Computed values

formula, symmetry, functional, shortest La–X distance (X in the first shell) [Å], maximum first-shell bond length around lanthanum [Å]
monoclinic La₄Rh₂Cu₃Au, "Cm, no. 8", PBEsol, 2.809, 3.347